| Compound | Space group | Method | Remark | Result |
|---|---|---|---|---|
| Ga2AlAs3 | Pmm2, #25 | r²SCAN | - | mass density 4.748 g/cm^3; mean NN distance 2.454 Å; unit-cell parameter a 4.012 Å; b-axis length 12.03 Å; lattice parameter c 5.667 Å; mean As-site bond distance (CN = 4) 2.456 Å |
| SnGeSSe | Pmn2_1, #31 | r2SCAN+rVV10 | - | ΔEf -0.39 eV per atom |
| SrSiSO6 | P312, #149 | PBEsol | - | softest optical mode frequency at q = 0 (negative if unstable) 133.0 cm-1; relative permittivity εr (electronic contribution, averaged over directions) 3.251; mean long-wavelength refractive index 1.803; signed birefringence (nε − nω) -0.073 |
| CaAg3Ge | P4mm | PBEsol | without LO-TO splitting | highest optical phonon frequency at Γ 224 cm-1 |